parkerite-type Pd3Bi2Se2 by DFT (PBE) => mean interatomic distance between bismuth and its 6 nearest neighbouring atoms 2.946 Å